First-principles data

Crystal & Symmetry & Case & Theory & Computed band gap [eV] \\
\hline
MoPd$_3$Se$_8$ & R$\bar{3}$, rhombohedral & - & AM05 & 0.00 \\
KNaAsH & P3m1 & - & DD-RSH-CAM & 1.83 \\
Lu4Hf3O12 & P-1 & (110) surface, 7.8 Å film & HSE12s & 5.41 \\
Cs$_2$HgClBr$_3$ & Immm, orthorhombic & (100)-oriented surface, 8.2 Å film & DFT (LDA) & 1.28 \\
beta-LiAlH$_4$ & - & (001)-oriented surface, 13.0 Å film & HSEsol & 5.16 \\
LaScNiS$_3$ & P2$_1$/m, monoclinic & (010)-oriented surface, 5.6 Å film & hybrid DFT (HSE06) & 0.36 \\
Zr3TiTa6Si8 & P1 & - & DFT-PBEsol & 0.00 \\
Mo$_2$IrNiGe$_2$ & P$\bar{4}$m2, tetragonal & - & DFT-PBEsol & 0.00 \\
TaNbNi$_2$Al$_4$ & Cm, monoclinic & (010)-oriented surface, 7.5 Å film & DFT (r2SCAN) & 0.00 \\
Nb$_4$InB$_2$P & P$\bar{6}$m2, hexagonal & (11$\bar{2}$0)-oriented surface, 4.9 Å film & hybrid DFT (HSE06) & 0.00 \\
CaAl2Se4 & - & (100) film, about 7 Å thick (on the ordered crystal's own axes), with S for the outermost Se & HISS & 4.66 \\
Y4ScCu5 & P4/mmm & (110) surface, 9.6 Å film & r²SCAN+SOC & 0.00 \\